First-principles data

compound  symmetry  system  method  remark  result
ZnCdSe2  I-42d  carriers: both  HSE06  -  least vertical distance from the electrons' band to the next, near its edge, in HSE06 1.83 eV; least vertical distance from the electrons' band to the next, near its edge, in HSE06, up to 5 eV 1.83 eV; hole mass in HSE06, in the lightest direction 0.67 mₑ; hole mass in HSE06, in the heaviest direction 0.68 mₑ; density-of-states mass of the holes in HSE06 0.87 mₑ; assured density-of-states mass of the holes in HSE06 0.87 mₑ
CdMgGeO4  Pnma  carriers: electrons  HSE06  -  least vertical distance from the electrons' band to the next, near its edge, in HSE06 1.77 eV; least vertical distance from the electrons' band to the next, near its edge, in HSE06, up to 5 eV 1.77 eV
LiSr6Ga6TaO18  R-3  carriers: electrons  HSE06  -  least vertical distance from the electrons' band to the next, near its edge, in HSE06 0.87 eV; least vertical distance from the electrons' band to the next, near its edge, in HSE06, up to 5 eV 0.87 eV
ZnPbF6  R-3  -  HSE06  or more  least vertical distance from the electrons' band to the next, near its edge, in HSE06 3 eV; least vertical distance from the electrons' band to the next, near its edge, in HSE06, up to 5 eV 5.00 eV